First-principles data

Crystal  Space group  Method  Calculated band gap [eV]  experiment
FeNi₃Li₃O₈  C2/m  r²SCAN+U  0.29  -
ThPd₂O₆  P-31m  HSE06 hybrid DFT  3.01  -
FeCuCl₄  I-4  r²SCAN+U  0.79  -
Sr₂RbCsF₆  R32  HSE06 hybrid DFT  8.31  -
TlCaBr3  Pnma  r²SCAN+rVV10  3.43  -
TaBaSbO₆  P-6c2  r2SCAN meta-GGA  3.41  -
RuUSb  P-62m  r2SCAN meta-GGA  0.00  -
BiBS3  P63  HSE06 hybrid DFT  2.24  -
AgGaGeSe4  I-4  r²SCANh  2.30  AgGaGeSe4 (tetragonal): band gap 2.27 eV
rutile MnF₂  -  HSE06 hybrid DFT  4.83  band gap 9.0 eV (rutile)
Na₅VO₈S  P2₁  r2SCAN meta-GGA  4.42  -
TiCrNaO₄  P2/m  DFT-LDA  0.97  -
Bi₃GdLi₅  R-3m  DFT (PBE)  0.00  -
Zn₂Mn₂As₂Te  I-4m2  HSE06 hybrid DFT  1.22  -
Fe₃Ba₃Tl₂O₁₂  P1  r²SCAN+U  0.46  -
BaNa₂GeO₄  I-42m  r2SCAN meta-GGA  4.24  -
BiLu₂O₄Br  P4mm  r²SCANh  2.81  -
AlLi₃Rb₂Se₄  C222  HSEsol  3.60  -
Li3Ce2Hg9  P-4m2  DFT (PBE)  0.00  -
CoTeCl  P3m1  r²SCAN+rVV10  1.00  -
InKBr₂  Pnma  DD-RSH-CAM with spin-orbit coupling  3.83  -
RbCdP  P-6m2  HSEsol  0.83  -
CuMnTeO6  P42nm  HSE06 hybrid DFT  1.30  -
ordered Ge₀.₅Si₀.₅F₄  P-42₁m  HSE06 hybrid DFT  8.56  -